DFT results

1. gas-phase reaction BBr3(AsH3) → BBr3 + AsH3: PBE0-D3(BJ) B-As internuclear distance to the outgoing ligand in the undissociated reactant 2.092 angstrom, overall Wiberg-Mayer bond order between the leaving ligand and the rest of the complex 0.83, relaxed force constant (1/compliance constant) of the scissile bond 112 N/m, Q_Bader(L), L = leaving ligand, reactant geometry 0.29 e, electronic dissociation energy to frozen fragments 125 kJ mol⁻¹